a-InGaZnO₄ (cooling rate 270 K/ps), In atom (bonded to 4 O; 3.04 Å from the defect) at interstitial H (charge +1; as a hydroxyl; nearest metals Ga at 2.6 Å, Zn at 2.7 Å, In at 2.7 Å, In at 3.0 Å and In at 3.0 Å) by r2SCAN meta-GGA (remark: such values missed their lab check, which had only other elements; a learned potential made the glass; includes a lasting rearrangement of the glass; the sign means little, as η is near 1) -> QCC C_Q for In-115 129 MHz, EFG tensor asymmetry 0.96